First-principles data

[RPBE] Co at the coincidence interface of Mo(110) with N-terminated TiN(111), one solute atom per 0.98 nm², matched at 14:13 surface cells, rotated by 0.8°, TiN strained by 0.2% and -2.7% (remark: not checked against measurements; an idealized interface, with no sites tried inside the TiN): solute binding energy at the most stable site relative to a substitutional site in bulk Mo, negative if bound = -0.35 eV
[r2SCAN on HSE06 geometries] monoclinic HfO2 (space group P21/c), Ca on Hf's site next to Ta on Hf's site, charge 0, spin 1/2, about C1 symmetry, nucleus: Ca with 7 O at 2.25 to 2.37 Å, part of the defect, 2.35 Å from the atom with the most spin (remark: this charge is never the stable one; the isotropic part lacks core polarization): isotropic ⁴³Ca hyperfine coupling a = -9.36 MHz, anisotropic ⁴³Ca hyperfine constant b (A∥ = a + 2b) = -2.58 MHz
[rev-vdW-DF2] CoH(PF3) adsorbed on Co/Si-terminated CoSi2(110): Co–H bond distance in the adsorbate = 1.71 Å
[LDA on r2SCAN+rVV10 geometries] short-circuited SrVO3(001)/ZrO2(001)/SrVO3(001) capacitor with a polar Pca2_1 film and VO2-terminated electrodes, thickness 8 cation planes, electrode cubic perovskite SrVO3 matched to the film lattice, ideal abrupt monodomain model, polarization measured from the cubic fluorite reference (remark: the same calculation in r2SCAN+rVV10 missed its lab check; the electrode is strained by up to 6.3%; an electrode reconstructed; sensitive to spin; includes any change in the interface's bonding): ΔΦB for electrons (P away from electrode − P toward electrode) = -1.37 eV
[r2SCAN ΔSCF on r2SCAN+rVV10 geometries] hydroxylated monoclinic ZrO2(-111), with 4.5 bridging OH per nm², O atom (bonded to O and 3 Zr of the surface) of adsorbed atomic O, coverage 0.75 per nm² (remark: not checked against measurements; a bond of the surface opens; less sure, as electrons probably drifted into a level that the hole pulls down): O 1s core-level shift with respect to O bound to 2 H atoms in gaseous H2O = -2.93 eV, O 1s BE shift due to final-state effects, referenced to O with 2 bonded H neighbors in H2O vapor = -4.08 eV
[LAK ΔSCF on r2SCAN geometries] In-Ga-O in the amorphous phase (In:Ga at. ratio 1:1), O atom (of a hydroxyl; neighbours Ga at 1.92 Å (which has 4 O), Ga at 1.98 Å (4 O); H at 0.977 Å; 0.98 Å from the defect) at interstitial H (charge +1; as a hydroxyl; nearest metals Ga at 2.4 Å, Ga at 2.5 Å, Ga at 2.5 Å, Ga at 2.6 Å and In at 3.2 Å) (remark: a learned potential made the glass; without the cell's charged background, about 0.2 eV higher per unit of positive charge): oxygen 1s core-level binding energy minus its mean value in the film without defects = 1.99 eV
[RPBE//rev-vdW-DF2] the reaction N2H4* → 2 NH2* on Ru(0001) precovered with 3.1 Me-amd per nm², 1.59 nm² cell, Me-amd: N,N'-dimethylacetamidinate (remark: the reactant is unbound in this method, so this means little): forward barrier Ea,fwd, referenced to the adsorbed reactant = 0.63 eV
[r2SCAN+rVV10//rev-vdW-DF2] Cl dissociation step Mo((CH3)3CN)2Cl2* → Mo((CH3)3CN)2Cl* + Cl* on molybdenum(110) at an Zn precoverage of 14.3 nm⁻², surface cell area 1.75 nm² (remark: the same calculation in rev-vdW-DF2 missed its lab check on clean surfaces' barriers; an adsorbed state may be short-lived): forward barrier Ea,fwd, referenced to the adsorbed reactant = 0.01 eV
[r2SCAN on HSE06 geometries] zinc-blende SiGe, mercury substituting for silicon, ordered alloy phase, nearly tetrahedral (~Td) spin-3/2 center, charge state +1 (remark: the ground state is unsure; probably depends on the cell's size; sensitive to the k-mesh): total spin population on the Ge atoms = 1.79 electrons, total spin population on the Hg atoms = 0.29 electrons, total spin population on the Si atoms = 0.92 electrons
[PBE0-D3(BJ)/SMD//B3LYP-D4] the aqueous cleavage of the Hf-O bond of Hf(OH)3-OZr(OH)3 (a cluster model of doped or mixed HfO2) by H2O2 (keeping its O-O bond), 3 further explicit waters, etchant at 1 mol/L, an alternative to the lowest path found, a path on which the metal first binds the new group (remark: this method missed its lab check; the metal has fewer neighbors than in many solids, so may react far more easily than its film; the metal may hold too few waters; ωB97M-V's barriers on metals are below measured ones; forms with a further bridge, which can be much lower, were left out): activation free energy at 25 °C (largest rise from the reactants or any earlier minimum) = 52.0 kJ/mol
[DFT (r2SCAN)] amorphous In-Zn oxide (In:Zn = 1:5), O atom (of a hydroxyl; neighbours Zn at 1.99 Å (which has 4 O), Zn at 2.04 Å (4 O), Zn at 2.16 Å (5 O); H at 1.024 Å; 1.02 Å from the defect) at interstitial H (charge +1; as a hydroxyl; nearest metals Zn at 2.2 Å, Zn at 2.4 Å, Zn at 2.5 Å, Zn at 2.6 Å and Zn at 3.0 Å) (remark: such values missed their lab check; a learned potential made the glass; includes a lasting rearrangement of the glass; the sign means little, as η is near 1): C_Q (e²qQ/h) of ¹⁷O = 2.77 MHz, η (EFG) = 0.91
[DFT (r2SCAN)] Lu-substituted polar orthorhombic Hf0.5Zr0.5O2 with Lu on 6.25% of cation sites and 1.56% of the O sites vacant to compensate it, ε = +2% (biaxial), (001) film, Hf15Zr15Lu2O63 SQS supercell, uniform P reversal, spacer and polar layers trading places (remark: not checked against measurements): transition-state energy for polarization switching, relative to the initial polar state = 10.6 meV per formula unit, ΔE(reversed − initial), same dopant site occupancy = 5.5 meV per formula unit, spontaneous polarization Ps (half the switched charge along c) = 39.3 μC/cm2